Task: estimate the HSE06 result for CoPtNiSi3 [Pmm2] (remark: doubtful: it includes the strain energy of another functional's geometry).
Answer: ΔHf -0.27 eV atom⁻¹

Q: What does MACE-MPA-0 (machine-learned potential) give for Cd3Al2O6 [R3m]?
A: The average volume per atom is 12.9 Å3/atom.

Q: What does MACE-MPA-0 (machine-learned potential) give for V7Cr6 [R-3m]?
A: The C44 is 57.81 GPa, the Voigt-Reuss-Hill Poisson ratio ν_VRH is 0.345, the polycrystalline P-wave velocity is 6.324 km s⁻¹, the polycrystalline transverse sound velocity is 3.075 km s⁻¹ and the θD from the mean sound velocity is 439.4 K.

Task: estimate the WC result for HfPo [P6_3/mmc].
Answer: compression modulus 89 GPa

Q: What does HSEsol give for β-oxygen (O)?
A: The CBM effective mass is 2.63 m_0.

Q: What does r2SCAN give for Ca2Pb [Pnma]?
A: The ΔHf is -0.72 eV atom⁻¹.
Experiment gives it a formation enthalpy of -209.2 kJ/mol, or -0.7227 eV/atom (orthorhombic, 298 K).

Q: What does PBEsol give for Sc3CoIn [P6_3/mmc]?
A: The average volume per atom is 20.3 Å3/atom.

Task: estimate the rev-vdW-DF2 result for YCuSTe [R-3m].
Answer: hole effective mass (harmonic mean over directions) 0.210 m_0

Q: What does PBEsol give for Co5Pd3 [R3m] (at 5 GPa)?
A: The mean density of states in a window of roughly ±0.2 eV centred on EF is 1.041 states/eV per atom, the spin polarization near EF is -66.80 % and the highest spin moment of any atom is 1.940 μB.

Q: What does HSE06 give for SrPdPb3 [I4mm] (on the lattice of SrPdSn3)?
A: The calculated Eg is 0.00 eV.

Q: What does rVV10 give for β-indium(II) selenide [P6_3/mmc] (+2% uniaxial strain along [0001])?
A: The average volume per atom is 31.3 Å3/atom.

Q: What does r2SCAN give for C2N4O4S3 [C2/c]?
A: The calculated Eg is 1.93 eV.

Task: estimate the PET-OMat-S+D3(BJ) (machine-learned potential) result for Cs4IrS4 [C2/m] (+1.5% uniaxial strain along [100]) (remark: not the ground state).
Answer: average volume per atom 35.0 Å3/atom

Q: What does HSE06 give for Mg2HfZrN4 [P2/m]?
A: The calculated Eg is 2.12 eV.

Q: What does LDA give for C5H4N2O3Se2 [P-1] (at 2 GPa)?
A: The hole effective mass (harmonic mean over directions) is 1.962 m_0.

Task: estimate the r2SCAN result for Li3VTe4 [P-43m].
Answer: average volume per atom 35.6 Å3/atom

Task: estimate the MS-PBEl result for NbTi2SSe5 [P3m1] (+3% biaxial strain in the (0001) plane, other dimensions held).
Answer: calculated Eg 0.00 eV

Q: What does r2SCAN give for Hf6CrSn2 [P-62m] (+2.4% biaxial strain in the (10-10) plane)?
A: The reflectance R at λ = 589 nm is 48.68 %, the refractive index at 589 nm is 3.337, the k (589 nm) is 2.684, the refractive index at 193 nm is 1.699 and the k (193 nm) is 2.131.

Task: estimate the r2SCAN+rVV10 result for Hf4CP [I4_1md].
Answer: mean density of states in a window of roughly ±0.4 eV centred on EF 0.421 states/eV per atom

Q: What does PBEsol+DMFT give for IrCo4Ni2 [R3m]?
A: The maximum long-time d-shell magnetic moment in the paramagnetic phase is 0.906 μB, the largest instantaneous d-shell magnetic moment is 1.654 μB and the mass enhancement factor is 2.187.

Task: estimate the PET-MAD-S 1.6+D3(BJ) (machine-learned potential) result for In3GaP2As2 [C2].
Answer: total-energy difference E − E(ordered Amm2) -0.884 meV per atom

Q: What does PBEsol give for VMn8 [I4/mmm]?
A: The ΔHf is 0.01 eV atom⁻¹.

Q: What does PBEsol give for ScCrC2 [P4/nmm]?
A: The calculated Eg is 0.00 eV.

Task: estimate the r2SCAN result for NbWGe2Si2 [C2/m] (+1.6% biaxial strain in the (001) plane).
Answer: a 8.906 angstrom, lattice parameter b 3.352 angstrom, unit-cell edge length c 6.565 angstrom, ρ_calc 8.747 g/cm3, mean nearest-neighbour distance 2.685 angstrom and shortest Nb–neighbor distance in the first coordination shell 2.730 angstrom